Simulation summary

The (H_i–Y_Al) defect complex in wurtzite aluminium nitride (P6_3mc, #186) (q = +1, point group Cs) was studied in RPBE at r2SCAN's lattice, where its bond length H-N (at the defect) equals 1.031 Å and its distance H···N (to the nearest acceptor that the defect's H faces) equals 2.104 Å.

Within r2SCAN+rVV10//rev-vdW-DF2, SiCl3I(a) → SiCl2I(a) + Cl(a) on the Si-terminated (110) face of Mo5Si3 (remark: the same calculation in rev-vdW-DF2 missed its lab check; DFT didn't follow the whole path) is found to have an activation barrier from the adsorbed reactant of 0.29 eV and an energy of the transition state relative to the gas-phase reactant of -0.36 eV.

A Ru_Ga center in zinc-blende gallium monoarsenide (F-43m, #216) (energetically preferred configuration in each charge state) was studied in HSE06, where its relaxation volume (charge 0) equals -3.8 Å³, its slope of the formation energy with tensile biaxial strain in the (001) plane (charge 0, minimum over orientations) equals -16 meV/%, its slope of the formation energy with tensile biaxial strain in the (001) plane (charge 0, maximum over orientations) equals 38 meV/%, its slope of the formation energy with tensile strain under uniaxial stress along [110] (charge 0, minimum over orientations) equals -42 meV/% and its slope of the formation energy with tensile strain under uniaxial stress along [110] (charge 0, maximum over orientations) equals 27 meV/%.

An Ir_Zr center in monoclinic zirconium(IV) oxide (charge -2, spin 1/2, about C1 symmetry, nucleus: O with 1 Ir at 1.93 Å and 2 Zr at 2.03 to 2.14 Å, 1.93 Å from the atom with the most spin) was studied in DD-PBE0 on HSE06 geometries (remark: this charge is never the stable one), where its isotropic ¹⁷O hyperfine coupling a equals -3.44 MHz, its axial ¹⁷O hyperfine coupling b (A∥ = a + 2b) equals -16.0 MHz, its quadrupole coupling eQVzz/h of ¹⁷O equals -3.31 MHz and its net spin on the atom (in its Voronoi cell) equals 0.099 electrons.

Within r2SCAN+rVV10, the band of the rock of CH2 bonded to C and Si (mixed with the rock of CH2 bonded to two C; one mode per cell) at the reacting site after the step N-H* + Si(nPr)(OMe)3 → N-Si(nPr)(OMe)2* + MeOH on (0001)-oriented β-Si3N4 with 6.0 NH2 and 6.0 NH surface species per nm² (1.5 nm² surface cell) (remark: the product may have lower forms) is found to have a share of the named motion in the band of 51 %.

The (V_B–Si_As) defect complex in zinc-blende boron monoarsenide (energetically preferred configuration in each charge state) was studied in HSE06 (remark: not checked against measurements), where its lowest principal value of the elastic dipole (positive if it expands the crystal) (charge -1, Fermi level at the valence band top) equals -10.9 eV, its middle principal value of the elastic dipole (positive if it expands the crystal) (charge -1, Fermi level at the valence band top) equals -3.7 eV and its highest principal value of the elastic dipole (positive if it expands the crystal) (charge -1, Fermi level at the valence band top) equals 5.1 eV.

Within HSE06 (relaxed in HSE06), F interstitial in amorphous In-Ga-Zn-O (In:Ga:Zn = 2:1:3) (site-averaged value) (remark: a learned potential made the glass; not checked against measurements; a lower hop is often missed; one hop doesn't show how mobile it is) is found to have a lowest single-hop barrier (charge -1, F moves to another place) of 0.94 eV.

Within optB88-vdW//rev-vdW-DF2, the reaction Si3H8(a) + F(a) → SiH3SiH2SiH2(a) + HF(a) on Si-terminated (112) tetragonal MoSi2 precovered to 14.5 F per nm² (supercell area of 1.24 nm²) (remark: the same calculation in rev-vdW-DF2 missed its lab check on clean surfaces' barriers; the surface itself rearranges; an adsorbed state may be short-lived; the layer rearranges into a higher form than its reference, and a lower one may exist; the layer has a lower arrangement that the search missed; the barrier may be far too high, as the path may not begin at the reactant's lowest pose; may include a further rebuilding of the surface) is found to have a reverse activation barrier from the separately adsorbed products of 2.07 eV.

Within ωB97X-D3(BJ), the gas-phase reaction Al(N(CH3)2)3 + H → Al(CH3NCH2)(N(CH3)2)2 + H2 is found to have a C-H distance (reacting bond in the first reactant) of 1.11 Å, a C-H Mayer bond order (reacting bond in the first reactant) of 0.95, a Hirshfeld charge on the Al in the first reactant of 0.58 e and a Hirshfeld charge on the C at the reaction site in the first reactant of -0.07 e.

The reaction H2O(g) → O(surface) + H2(g) on asymmetric-dimer Si0.5Ge0.5(100)-p(2×2) dosed from the pristine state to 0.8 adsorbed O per nm² (1.23 nm² supercell) was studied in r2SCAN+rVV10 (remark: this method missed its lab check on metals; a rebuilt layer, which a real surface needn't reach; one random arrangement of the alloy), where its mean reaction energy (from zero up to this coverage) equals -1.35 eV.

Within r2SCAN+rVV10, (B, F) co-doped anatase TiO2 (1 B_Ti + 1 F_O in 16 f.u.) (lowest-energy configuration found, zero stress, space group P1) (remark: not checked against measurements) is found to have a mean bond length of Ti of 1.940 Å, an effective coordination number of Ti of 5.8, a mean bond length of B of 1.379 Å and an effective coordination number of B of 3.

Within harmonic transition-state theory on r2SCAN+rVV10//rev-vdW-DF2, the reaction AlH(CH3)2* → Al(CH3)2* + H* on Al-terminated γ-TiAl(110) precovered with 7.3 I per nm² (supercell area of 1.37 nm²) (remark: the same calculation in rev-vdW-DF2 missed its lab check on clean surfaces' barriers; the layer has a lower arrangement that the search missed; the surface itself rearranges; counts from the reactant's rearranged layer; the search may have missed a lower arrangement of the layer; may include a further rebuilding of the surface; the barrier may be too low, as DFT didn't follow the whole path; any barrier to entering the layer is left out; the slab's lower magnetic state isn't used) is found to have a log10 of the reaction probability per collision from the gas (300 °C, if the layer doesn't block it) of -0.1.